Simulation summary

## K$_3$LiPb$_2$O$_6$ (C2/m)
r2SCAN results
effective mass of electrons: 0.43 m_e

## rhombohedral perovskite lanthanum orthochromite
r²SCAN+U results
average Bader charge of La: 2.14 e
average Bader charge of Cr: 1.86 e
average Bader charge of O: -1.33 e

## CuMn2Fe3(PO4)6 (P1)
r²SCAN+U results
n(P 3p) per atom summed over filled states: 1.0
DOS-weighted average of E − E$_{VBM}$ over occupied P 3p states: -5.29 eV
n(O 2p) per atom summed over filled states: 5.1
DOS-weighted average of E − E$_{VBM}$ over occupied O 2p states: -3.13 eV

## SrGaSn (P6$_3$/mmc)
r2SCAN results
⟨ε$_2$^inter⟩ (800–2500 nm): 13

## Ag$_2$PbBiF$_8$ (P$\bar{1}$)
HSE06 results
maximum magnitude of the atomic-sphere moment μ(Ag): 0.34 μ_B

## La$_3$RhPd$_2$In$_2$Sn (Amm2)
r2SCAN results
principal component of the electric field gradient at the rhodium site: -3.41 ×10²¹ V/m²
(V$_{xx}$ − V$_{yy}$)/V$_{zz}$ at the Rh site: 0.35
principal component of the electric field gradient at the palladium site: 15.2 ×10²¹ V/m²
(V$_{xx}$ − V$_{yy}$)/V$_{zz}$ at the Pd site: 0.26
magnitude of e²qQ/h at the Pd site: 243 MHz
maximum palladium nuclear quadrupole resonance (NQR) frequency: 71.9 MHz

## PbCu$_2$SiS$_4$ (P3$_2$21)
HSE06 results
calculated direct band gap: 2.55 eV
calculated E$_g$ (with SOC): 1.44 eV
calculated direct band gap with SOC: 1.65 eV
experiment: PbCu2SiS4 (α, trigonal): band gap = 1.69 eV

## ThAl$_4$C$_4$ (I4/m)
r2SCAN results
n-type DOS effective mass: 1.3 m_e
effective conduction band density of states (300 K): 3.7e+19 cm^-3
energy difference between the first and second conduction bands: 1.31 eV
hole effective mass: 0.99 m_e
hole density-of-states effective mass: 1.8 m_e
VB effective density of states at 300 K: 5.9e+19 cm^-3